Calculated properties

formula, system, functional, remark, average Sc nearest-neighbor distance [Å], shortest bond length around Sc [Å], longest bond distance from Sc to its first coordination shell [Å], shift of Sc away from its nominal lattice site [Å], mean NN distance dNN of the replaced atom (undoped host) [Å], mean normal strain (εxx + εyy + εzz)/3 on freeing the cell [%]
In2O3 (Ia-3) with Sc on 3.12% of the In sites (9.5×10²⁰ cm⁻³), "periodic array of neutral dopants, site beside 6 O, at the undoped r2SCAN lattice, site symmetry 2", r2SCAN, "not checked against measurements; another form is close in energy, and other methods may prefer it", 2.148, 2.096, 2.205, 0.00, 2.189, -0.081